Relaxed structures from a DFT study of N on Se's site at the Se core of the 30° Shockley partial in ZnSe (F-43m)

They can include metastable forms and reference structures, such as a clean host or a free molecule. Learned potentials proposed many of the starting structures, and made any amorphous part.

The defect in the dipole's cell (NSe287Zn288, charge +2, net moment 1 μB), relaxed in r2SCAN:
576
Lattice="21.4935 -19.6491 0.9503 20.2659 19.6491 -1.1305 0 0 16.0278" pbc="T T T"
Se 11.01 9.373 -0.526
Zn 27.264 10.285 -0.537
Se 27.306 12.714 -0.505
Se 15.694 6.101 -0.369
Se 22.67 6.125 -0.352
Zn 24.965 6.975 -0.418
Se 17.988 9.374 -0.377
Se 24.96 9.416 -0.44
Zn 13.336 10.184 -0.433
Zn 20.304 10.192 -0.379
Se 20.304 12.645 -0.361
Se 13.359 12.657 -0.433
Zn 15.69 13.461 -0.365
Zn 22.618 13.461 -0.398
Zn 22.723 3.678 -0.269
Zn 18.011 6.919 -0.342
Se 22.646 15.913 -0.33
Zn 18.081 16.757 -0.277
Se 25.239 -0.433 -0.072
Zn 20.581 0.396 -0.096
Zn 27.486 0.457 -0.098
Se 11.516 -0.619 0.045
Se 16.126 -3.693 0.126
Zn 18.425 -2.873 0.071
Zn 25.42 -2.891 0.121
Se 30.206 -3.632 0.232
Se 13.899 -6.963 0.322
Se 27.867 -6.96 0.254
Zn 30.187 -6.134 0.328
Zn 11.118 -3.174 0.309
Zn 9.32 -5.831 0.493
N 9.309 -3.883 0.479
Zn 32.559 -2.915 0.572
Se 37.239 -3.722 0.656
Zn 4.698 -2.958 0.732
Se 39.704 -0.429 0.802
Se 4.665 -0.471 0.865
Se 32.776 -0.419 0.854
Zn 37.421 0.414 0.851
Zn 2.431 0.445 0.954
Se 37.591 2.863 1.053
Zn 5.133 3.66 1.212
Zn 33.085 3.796 1.197
Se 33.066 6.213 1.262
Zn 30.743 0.665 1.398
Se 30.757 3.03 1.447
Zn 7.518 6.902 1.425
Zn 28.414 7.031 1.448
Se 9.957 2.802 1.514
Se 28.409 9.456 1.456
Zn 26.089 13.485 1.476
Zn 12.278 3.653 1.632
Se 12.205 6.11 1.556
Se 26.135 6.155 1.582
Zn 14.528 6.924 1.624
Se 14.51 9.385 1.58
Se 21.476 9.389 1.62
Zn 16.833 10.194 1.625
Zn 23.784 10.216 1.566
Se 16.846 12.655 1.639
Se 23.783 12.661 1.589
Se 8.168 -0.685 1.669
Se 16.959 2.847 1.735
Se 23.896 2.849 1.743
Zn 26.16 3.719 1.658
Se 19.194 6.118 1.668
Zn 21.5 6.941 1.65
Zn 19.168 13.471 1.65
Se 19.218 15.93 1.72
Zn 21.54 16.758 1.692
Zn 19.263 3.668 1.75
Se 21.764 -0.427 1.924
Se 28.707 -0.413 1.931
Zn 10.378 0.413 1.89
Zn 17.146 0.401 1.916
Zn 24.051 0.405 1.911
Se 14.859 -0.429 1.952
Se 24.263 -16.772 2.114
Zn 19.646 -15.946 2.131
Se 19.607 -3.686 2.084
Se 26.636 -3.683 2.147
Zn 8.38 -3.265 2.067
Zn 14.918 -2.883 2.102
Zn 21.915 -2.878 2.079
Se 19.705 -13.496 2.206
Se 26.672 -13.532 2.244
Zn 22.026 -12.678 2.193
Se 22.043 -10.222 2.212
Zn 17.412 -9.394 2.243
Zn 24.364 -9.417 2.233
Se 24.354 -6.954 2.193
Se 17.375 -6.947 2.216
Zn 26.674 -6.157 2.24
Zn 19.683 -6.138 2.173
Se 12.626 -3.72 2.221
Zn 28.959 -2.899 2.191
Zn 15.123 -12.642 2.286
Se 29.025 -10.27 2.331
Se 15.101 -10.209 2.319
Zn 12.722 -6.153 2.337
Zn 31.342 -9.438 2.411
Zn 10.441 -9.344 2.446
Se 31.357 -6.954 2.353
Se 10.407 -6.911 2.456
Zn 33.694 -6.178 2.515
Se 5.945 -3.726 2.65
Se 33.742 -3.698 2.579
Zn 36.097 -2.901 2.666
Zn 5.973 0.408 2.719
Se 36.249 -0.433 2.847
Zn 40.85 0.418 2.83
Zn 34.001 0.463 2.88
Se 1.371 -0.428 2.967
Zn 36.484 3.718 3.071
Se 6.362 2.797 3.191
Se 34.159 2.891 3.179
Zn 31.905 7.043 3.276
Se 8.692 6.068 3.444
Se 29.591 6.235 3.439
Zn 8.734 3.59 3.465
Zn 29.556 3.825 3.466
Zn 11.014 6.915 3.541
Se 11.015 9.389 3.48
Zn 27.245 10.265 3.468
Se 27.239 12.699 3.49
Se 15.71 6.122 3.639
Zn 24.964 6.972 3.589
Se 18.004 9.391 3.63
Se 24.946 9.412 3.567
Zn 13.343 10.196 3.575
Zn 20.32 10.211 3.625
Se 13.364 12.666 3.575
Se 20.332 12.667 3.644
Zn 15.696 13.468 3.644
Zn 22.649 13.493 3.601
Se 13.468 2.851 3.67
Se 27.335 2.885 3.667
Zn 15.784 3.667 3.724
Zn 22.73 3.682 3.74
Se 22.671 6.127 3.657
Zn 18.027 6.936 3.666
Se 22.728 15.948 3.657
Zn 18.089 16.757 3.736
Se 20.44 2.848 3.767
Se 11.375 -0.455 3.947
Se 18.31 -0.422 3.931
Se 25.236 -0.431 3.934
Zn 13.667 0.408 3.92
Zn 20.602 0.401 3.92
Zn 27.483 0.459 3.908
Se 20.782 -16.779 4.127
Zn 23.111 -15.949 4.12
Se 16.113 -3.684 4.115
Se 23.107 -3.69 4.098
Zn 18.419 -2.874 4.074
Zn 25.42 -2.89 4.128
Se 23.179 -13.496 4.196
Zn 18.567 -12.666 4.22
Zn 25.506 -12.689 4.235
Se 18.566 -10.217 4.243
Se 25.535 -10.227 4.243
Zn 20.883 -9.405 4.216
Se 20.856 -6.95 4.183
Zn 16.205 -6.131 4.218
Zn 23.171 -6.149 4.189
Se 30.207 -3.627 4.239
Zn 11.509 -2.927 4.239
Se 16.249 -13.489 4.279
Zn 13.935 -9.393 4.328
Zn 27.86 -9.423 4.314
Se 13.905 -6.957 4.321
Se 27.867 -6.947 4.26
Zn 30.19 -6.127 4.336
Se 11.613 -10.176 4.433
Se 9.191 -3.632 4.412
Zn 9.276 -6.088 4.48
Zn 32.561 -2.912 4.581
Se 37.246 -3.717 4.666
Zn 4.803 -2.896 4.675
Se 4.948 -0.425 4.802
Se 39.71 -0.43 4.827
Se 32.776 -0.416 4.862
Zn 2.631 0.406 4.921
Zn 37.427 0.416 4.868
Se 37.597 2.864 5.062
Zn 5.14 3.664 5.175
Zn 33.084 3.802 5.202
Se 33.063 6.221 5.262
Zn 30.743 0.667 5.406
Zn 7.512 6.936 5.41
Se 9.939 2.833 5.521
Se 30.758 3.032 5.452
Zn 28.414 7.029 5.455
Se 28.407 9.456 5.46
Zn 26.096 13.491 5.51
Zn 12.258 3.669 5.633
Se 12.207 6.127 5.563
Se 26.134 6.154 5.59
Zn 14.532 6.934 5.628
Se 14.516 9.395 5.586
Se 21.475 9.394 5.629
Zn 16.84 10.203 5.63
Zn 23.782 10.223 5.577
Se 16.859 12.664 5.645
Se 23.785 12.671 5.6
Se 16.962 2.854 5.747
Zn 26.161 3.718 5.666
Se 19.195 6.122 5.677
Zn 21.501 6.945 5.659
Zn 19.184 13.482 5.653
Se 19.255 15.941 5.72
Zn 21.588 16.772 5.68
Se 23.897 2.849 5.753
Zn 19.266 3.671 5.76
Se 14.838 -0.418 5.936
Se 21.768 -0.427 5.942
Se 28.707 -0.412 5.936
Zn 10.289 0.41 5.907
Zn 17.13 0.404 5.911
Zn 24.054 0.404 5.923
Se 24.292 -16.789 6.1
Zn 19.654 -15.948 6.142
Se 19.601 -3.684 6.091
Zn 14.961 -2.869 6.123
Zn 21.911 -2.88 6.086
Se 19.709 -13.497 6.216
Se 26.677 -13.522 6.228
Zn 22.031 -12.677 6.205
Se 22.047 -10.222 6.221
Zn 17.409 -9.39 6.249
Zn 24.369 -9.418 6.244
Se 24.356 -6.955 6.202
Se 17.371 -6.942 6.223
Zn 19.682 -6.136 6.182
Se 26.636 -3.683 6.154
Zn 28.959 -2.899 6.198
Zn 15.121 -12.637 6.293
Se 15.096 -10.202 6.325
Se 29.025 -10.244 6.331
Zn 26.676 -6.158 6.252
Zn 12.735 -6.142 6.322
Se 12.672 -3.701 6.251
Zn 31.347 -9.429 6.419
Se 31.36 -6.947 6.361
Zn 10.45 -9.372 6.452
Se 10.422 -6.934 6.471
Zn 33.698 -6.173 6.524
Se 33.745 -3.695 6.587
Zn 8.147 -2.87 6.566
Se 5.852 -3.709 6.709
Zn 36.102 -2.9 6.675
Zn 40.924 0.409 6.818
Se 1.474 -0.415 6.939
Se 8.217 -0.439 6.87
Se 36.247 -0.433 6.854
Zn 5.993 0.47 6.873
Zn 34 0.467 6.887
Zn 36.486 3.717 7.078
Se 6.297 2.892 7.204
Se 34.158 2.895 7.184
Zn 31.908 7.035 7.283
Zn 8.666 3.678 7.432
Se 8.677 6.132 7.434
Se 29.592 6.232 7.444
Zn 29.556 3.823 7.472
Zn 11.014 6.921 7.55
Se 11.018 9.395 7.489
Zn 27.239 10.244 7.478
Se 27.234 12.679 7.508
Se 15.703 6.126 7.647
Zn 24.959 6.964 7.597
Se 17.998 9.39 7.638
Se 24.938 9.405 7.575
Zn 13.346 10.197 7.583
Zn 20.314 10.209 7.635
Se 13.369 12.668 7.582
Zn 15.702 13.469 7.649
Zn 22.644 13.488 7.615
Se 13.461 2.855 7.665
Se 27.335 2.882 7.673
Zn 15.774 3.675 7.731
Zn 22.724 3.676 7.749
Se 22.665 6.122 7.665
Zn 18.02 6.935 7.674
Se 20.328 12.664 7.654
Se 22.699 15.945 7.686
Zn 18.109 16.759 7.735
Se 20.432 2.845 7.779
Se 18.283 -0.42 7.941
Se 25.24 -0.434 7.943
Zn 13.725 0.427 7.948
Zn 20.582 0.397 7.928
Zn 27.486 0.457 7.915
Se 11.48 -0.454 7.959
Se 20.807 -16.785 8.129
Zn 23.138 -15.962 8.116
Se 16.12 -3.68 8.143
Se 23.105 -3.692 8.105
Zn 18.424 -2.871 8.089
Zn 25.418 -2.892 8.135
Se 23.193 -13.506 8.199
Zn 18.567 -12.666 8.225
Zn 25.524 -12.703 8.239
Se 18.565 -10.217 8.248
Zn 20.882 -9.407 8.223
Se 20.856 -6.952 8.188
Zn 23.172 -6.151 8.196
Zn 16.199 -6.129 8.226
Se 30.206 -3.629 8.246
Se 16.248 -13.489 8.284
Se 25.54 -10.237 8.251
Zn 13.932 -9.384 8.335
Zn 27.866 -9.434 8.333
Se 27.868 -6.954 8.272
Se 13.893 -6.943 8.326
Zn 30.189 -6.13 8.345
Zn 11.529 -2.884 8.272
Se 11.615 -10.185 8.444
Zn 9.282 -6.174 8.515
Se 9.261 -3.741 8.559
Zn 32.56 -2.913 8.587
Se 37.26 -3.714 8.67
Zn 4.748 -2.868 8.742
Se 39.736 -0.427 8.807
Se 4.915 -0.41 8.908
Se 32.773 -0.417 8.865
Zn 37.445 0.414 8.862
Zn 9.409 0.335 8.989
Zn 2.61 0.415 8.981
Se 37.604 2.862 9.065
Zn 5.129 3.679 9.216
Zn 33.084 3.801 9.209
Se 33.061 6.219 9.272
Zn 30.741 0.667 9.411
Se 9.818 2.77 9.422
Se 30.757 3.032 9.459
Zn 7.527 6.902 9.455
Zn 28.412 7.017 9.463
Se 28.406 9.441 9.467
Zn 26.093 13.475 9.537
Zn 12.175 3.576 9.611
Se 12.17 6.061 9.565
Se 26.131 6.146 9.595
Zn 14.494 6.896 9.637
Se 14.5 9.366 9.594
Se 21.467 9.386 9.637
Zn 16.823 10.185 9.639
Zn 23.775 10.214 9.588
Se 23.779 12.662 9.612
Zn 26.159 3.712 9.673
Se 19.184 6.113 9.685
Zn 21.491 6.936 9.667
Se 16.849 12.649 9.653
Zn 19.172 13.471 9.663
Se 19.24 15.931 9.735
Zn 21.569 16.761 9.712
Se 16.94 2.844 9.756
Se 23.895 2.843 9.759
Zn 19.249 3.662 9.769
Se 21.766 -0.432 9.942
Se 28.707 -0.414 9.945
Zn 17.111 0.396 9.938
Zn 24.052 0.4 9.927
Se 14.812 -0.43 9.981
Se 24.283 -16.781 10.125
Zn 19.664 -15.953 10.141
Se 19.602 -3.689 10.102
Zn 21.911 -2.884 10.095
Se 19.713 -13.501 10.218
Zn 22.036 -12.684 10.205
Se 22.047 -10.228 10.225
Zn 24.369 -9.424 10.249
Se 24.355 -6.96 10.208
Se 17.37 -6.946 10.227
Zn 19.681 -6.14 10.187
Se 26.635 -3.685 10.161
Zn 14.949 -2.885 10.153
Zn 28.959 -2.9 10.205
Se 26.678 -13.515 10.259
Zn 15.119 -12.639 10.297
Se 15.094 -10.204 10.327
Zn 17.408 -9.392 10.254
Zn 26.675 -6.16 10.26
Zn 12.73 -6.136 10.342
Se 12.655 -3.694 10.303
Se 29.028 -10.267 10.354
Zn 31.345 -9.438 10.431
Se 31.359 -6.954 10.369
Zn 10.456 -9.401 10.476
Se 10.432 -6.97 10.509
Zn 33.696 -6.178 10.53
Se 33.744 -3.698 10.591
Zn 8.167 -2.93 10.634
Se 5.853 -3.724 10.731
Zn 36.101 -2.902 10.673
Se 36.248 -0.434 10.846
Zn 40.892 0.412 10.828
Zn 34 0.465 10.886
Se 8.372 -0.534 10.954
Se 1.429 -0.425 10.959
Zn 6.086 0.395 10.953
Zn 36.486 3.717 11.079
Se 6.293 2.831 11.232
Se 34.159 2.892 11.189
Zn 31.906 7.029 11.298
Zn 8.672 3.506 11.45
Zn 29.555 3.82 11.48
Se 8.69 6.01 11.465
Se 29.59 6.228 11.454
Se 11.009 9.362 11.496
Zn 27.234 10.226 11.486
Se 27.224 12.653 11.525
Zn 11.001 6.881 11.555
Zn 24.955 6.953 11.603
Se 17.986 9.371 11.645
Se 24.932 9.391 11.582
Zn 13.333 10.178 11.589
Zn 20.303 10.196 11.643
Se 13.358 12.652 11.588
Zn 22.634 13.479 11.627
Se 13.382 2.808 11.667
Se 27.334 2.88 11.682
Zn 15.716 3.63 11.731
Se 15.677 6.09 11.651
Se 22.66 6.114 11.671
Zn 17.997 6.913 11.679
Se 20.318 12.652 11.662
Zn 15.689 13.458 11.654
Se 22.706 15.934 11.705
Zn 18.081 16.753 11.739
Se 20.429 2.838 11.781
Zn 22.72 3.67 11.754
Se 18.298 -0.433 11.939
Se 25.237 -0.436 11.949
Zn 13.536 0.367 11.917
Zn 20.592 0.392 11.931
Zn 27.484 0.455 11.923
Se 20.796 -16.785 12.141
Zn 23.126 -15.958 12.133
Se 23.108 -3.695 12.111
Zn 18.417 -2.884 12.1
Zn 25.42 -2.893 12.142
Se 23.186 -13.504 12.21
Zn 18.567 -12.669 12.226
Zn 20.881 -9.409 12.226
Se 20.855 -6.955 12.194
Zn 23.171 -6.154 12.201
Zn 16.203 -6.14 12.236
Se 16.113 -3.693 12.165
Se 11.255 -0.567 12.191
Se 16.247 -13.49 12.287
Zn 25.514 -12.696 12.258
Se 18.564 -10.22 12.252
Se 25.536 -10.233 12.263
Zn 13.931 -9.396 12.342
Zn 27.864 -9.435 12.34
Se 13.902 -6.96 12.329
Se 27.867 -6.956 12.279
Se 30.207 -3.631 12.253
Zn 30.188 -6.132 12.351
Zn 11.498 -2.98 12.374
Se 11.615 -10.194 12.472
Zn 9.283 -6.21 12.553
Zn 32.561 -2.914 12.592
Se 9.215 -3.786 12.676
Se 37.239 -3.724 12.675
Zn 4.778 -2.914 12.787
Se 39.698 -0.433 12.807
Se 4.881 -0.444 12.917
Se 32.777 -0.418 12.87
Zn 37.418 0.415 12.865
Zn 2.58 0.411 12.976
Se 37.593 2.863 13.072
Zn 5.127 3.662 13.237
Zn 33.085 3.796 13.216
Se 33.064 6.212 13.282
Zn 30.743 0.663 13.418
Zn 7.527 6.883 13.44
Se 30.757 3.029 13.467
Zn 28.411 7.019 13.473
Se 28.406 9.441 13.477
Se 9.88 2.698 13.56
Se 12.179 6.064 13.581
Se 26.131 6.147 13.603
Zn 14.502 6.896 13.646
Se 14.498 9.363 13.6
Se 21.462 9.375 13.643
Zn 16.821 10.181 13.645
Zn 23.771 10.196 13.596
Se 23.763 12.639 13.62
Zn 26.073 13.439 13.564
Se 16.931 2.833 13.747
Zn 12.199 3.594 13.666
Zn 26.159 3.713 13.681
Se 19.179 6.104 13.687
Zn 21.487 6.927 13.672
Se 16.839 12.644 13.658
Zn 19.161 13.466 13.668
Se 19.213 15.925 13.736
Zn 21.535 16.759 13.705
Se 23.894 2.844 13.765
Zn 19.242 3.653 13.768
Se 14.8 -0.451 13.912
Se 21.767 -0.432 13.95
Zn 17.102 0.386 13.907
Zn 24.052 0.401 13.935
Se 28.707 -0.415 13.951
Se 24.277 -16.788 14.137
Zn 19.651 -15.948 14.149
Se 19.608 -3.691 14.108
Zn 21.915 -2.884 14.1
Se 19.707 -13.498 14.225
Zn 22.028 -12.678 14.212
Se 22.043 -10.223 14.232
Se 17.372 -6.951 14.238
Se 24.354 -6.957 14.216
Zn 19.681 -6.143 14.195
Se 26.636 -3.686 14.168
Zn 14.909 -2.9 14.168
Zn 28.959 -2.901 14.212
Zn 10.267 0.329 14.223
Se 26.675 -13.53 14.265
Zn 15.12 -12.641 14.304
Se 15.096 -10.207 14.336
Zn 17.409 -9.396 14.261
Zn 24.366 -9.421 14.258
Zn 12.725 -6.179 14.338
Zn 26.674 -6.16 14.266
Se 29.027 -10.284 14.352
Zn 31.342 -9.447 14.432
Se 31.356 -6.962 14.374
Se 12.632 -3.75 14.375
Zn 10.447 -9.384 14.5
Zn 33.692 -6.182 14.536
Se 10.426 -6.962 14.554
Se 33.739 -3.702 14.598
Zn 36.094 -2.904 14.683
Se 5.877 -3.772 14.771
Zn 40.845 0.417 14.821
Se 1.368 -0.426 14.942
Se 36.245 -0.436 14.86
Zn 33.998 0.462 14.898
Zn 8.303 -3.295 14.963
Zn 5.864 0.412 14.983
Zn 36.482 3.716 15.089
Se 6.302 2.82 15.246
Se 34.156 2.889 15.198
Se 8.063 -0.691 15.281
Zn 31.908 7.028 15.306
Zn 8.69 3.571 15.49
Zn 29.556 3.82 15.488
Se 8.684 6.048 15.473
Se 29.591 6.229 15.463
Zn 11.007 6.897 15.563
Se 13.447 2.802 15.686
Se 27.335 2.882 15.689
Zn 15.758 3.645 15.741
Se 20.431 2.844 15.783
Se 18.281 -0.424 15.934
Zn 13.726 0.356 15.943
Se 20.783 -16.782 16.147
Zn 23.112 -15.951 16.137
Se 23.108 -3.691 16.119
Se 23.181 -13.498 16.214
Zn 18.565 -12.667 16.236
Zn 20.88 -9.407 16.235
Se 20.856 -6.953 16.203
Zn 16.196 -6.144 16.242
Zn 23.17 -6.15 16.208
Se 16.247 -13.491 16.296
Zn 25.513 -12.702 16.262
Se 18.564 -10.219 16.261
Se 25.536 -10.238 16.268
Zn 27.864 -9.441 16.339
Zn 13.936 -9.395 16.354
Se 11.621 -10.196 16.479
